We ran r²SCAN+rVV10 on CaAl2S4 (I-4) and found that its ΔHf is -1.59 eV per atom.
We ran r²SCAN+rVV10, for the best-conducting or the mean polarisation on Cl₆NZr₄ (P-3m1) (remark: above a zero of ε1 at 1.17 eV that is too damped to count) and found that its energy of the first plasmon for the polarisation of highest conductivity or averaged over polarisations is 11.03 eV.
When Br₂Pt₄Se₃ (I-4m2) is calculated with DFT-r2SCAN, the ΔHf is -0.38 eV per atom.
We ran r²SCAN, for the best-conducting or the mean polarisation on CSbTh₃ (Cmcm) and found that its energy of the first plasmon for the polarisation of highest conductivity or averaged over polarisations is 14.70 eV.
When Cu₂GeSe₄Zn (I-4) is calculated with DFT-r2SCAN, the electron effective mass is 0.08 m₀.
We ran DFT-r2SCAN on PbYO2Cl (I4mm) and found that its cell volume per atom is 19.6 Å³ per atom.
We ran DFT-r2SCAN on ordered Zr₀.₅Ti₀.₅Os (P4/mmm) and found that its ΔHf is -0.67 eV per atom.
When C₄O₄Pb (C2/m) is calculated with derived from perturbation theory for the dielectric response (r²SCAN), the in-plane optical anisotropy Δn is 0.664.
When B2 TlY is calculated with PBEsol, quasi-harmonic to first order, the mean linear thermal expansivity at room temperature calculated with the PBEsol functional is 16.1 ×10⁻⁶ K⁻¹, the PBEsol mean coefficient of linear thermal expansion (CLTE) between 300 and 1000 K is 16.6 ×10⁻⁶ K⁻¹, the PBEsol Grüneisen parameter γ at room temperature is 1.88 and the PBEsol thermal pressure coefficient at room temperature is 2.97 MPa/K.
When B₂Nb₄SSn (P-6m2) is calculated with PET-OMAD, the (∂P/∂T)_V at room temperature (MLIP) is 3.69 MPa/K.
When GaNb₂Sb₃ (P-4m2) is calculated with DFT-r2SCAN, the mass density is 8.40 g cm⁻³, the E_compound − E_competing phases is 15 meV atom⁻¹, the E_coh is 4.21 eV per atom and the DOS at the Fermi level is 0.25 per eV per atom.
When delafossite CoCuO₂ is calculated with r²SCAN, of the electrons alone, the n is 3.231 and the optical birefringence is 0.292.
When BrCs₄N₉ (Im-3) (gap: HSE06) is calculated with the Bethe-Salpeter equation (on r²SCAN's bands), the BSE binding energy of the lowest singlet exciton is 2.994 eV, the energy of the first bright exciton relative to the lowest singlet exciton is 2227 meV, the energy of the first non-dark singlet exciton relative to the lowest singlet is 2227 meV and the E(S1) − E(T1) is 1015.1 meV.
We ran DFT-PBEsol on NiRhH2 (I41/amd) and found that its ΔHf is -0.06 eV per atom.
When FeNiSn (P6₃/mmc) is calculated with DFT-r2SCAN, the cell volume per atom is 14.3 Å³ per atom.
We ran r²SCAN+rVV10 on I₃RuY₃ (P2₁/m) and found that its ΔHf is -1.14 eV per atom.
We ran r²SCAN, from the Fermi surface on YIr (Pnma) and found that its ⟨ωp⟩ is 1.91 eV.
When HTa (P3₁21) is calculated with DFT-PBEsol, the electron-phonon resistivity at 300 K is 12.3 μΩ cm.
When La₂N₃Rh (Immm) is calculated with r²SCAN+rVV10, the E_compound − E_competing phases is -72 meV atom⁻¹ and the DOS at the Fermi level is 0.37 per eV per atom.
We ran r²SCAN+rVV10, from the optical spectrum on Sb₂Zn₇ (R-3m) and found that its plasma frequency of the Drude term is 7.73 eV.
We ran r²SCAN+rVV10, from the Fermi surface on Lu5Ir2 (C2/c) and found that its ⟨ωp⟩ is 1.80 eV.
We ran r²SCAN+rVV10 on InPb₂Sc (P4/mmm) and found that its ΔHf is -0.24 eV per atom.
When AuK₅P₂ (P6₃/mmc) is calculated with r²SCAN, of the electrons alone, at long wavelengths, the optical birefringence is 0.550 and the n is 2.291.
We ran DFT-PBEsol on CeCs₂F₆ (Fm-3m) and found that its ΔHf is -3.31 eV per atom.